Calculated properties

Q: What does DFT-r2SCAN give for FeCo3Pt2 (P4/mmm)?
A: The bulk modulus is 220 GPa.

Task: estimate the DFT-r2SCAN result for Zr3Si2As4 (P4/nmm).
Answer: bulk modulus 122 GPa

Task: estimate the DFT-r2SCAN result for Zr₇N₁₀ (C2/m, no. 12).
Answer: bulk modulus 133 GPa

Task: estimate the r2SCAN+rVV10 result for LiF₂ (Pnnm, no. 58).
Answer: bulk modulus 57 GPa